First-principles data

Tb(CH3ON)2(HCO2)3 (#5) by r2SCAN -> electron effective mass 7.60 m_e
AcSAt (#166) by r²SCAN+rVV10 -> electron effective mass 1.20 m_e
AuLaCaTe3 (#11) by r²SCAN+rVV10 -> electron effective mass 0.38 m_e
CaOHBr (#186) by r2SCAN -> electron effective mass 0.38 m_e
MgSrSbI (#166) by r²SCAN+rVV10 -> electron effective mass 0.38 m_e
MgTmNaCl6 (#163) by r²SCAN+rVV10 -> electron effective mass 2.50 m_e
DyPmK2Se4 (#10) by r²SCAN+rVV10 -> electron effective mass 0.55 m_e
C13H18ClNO2S (#2) by r²SCAN+rVV10 -> electron effective mass 14.00 m_e
SnGe4Te4Se (R3m) by r²SCAN+rVV10 -> electron effective mass 0.19 m_e
ZnBi2S4 (#12) by r2SCAN -> electron effective mass 0.36 m_e
CuAgTl2S2 (#72) by r²SCAN+rVV10 -> electron effective mass 0.22 m_e
C19H14O2S3 (#2) by r²SCAN+rVV10 -> electron effective mass 8.60 m_e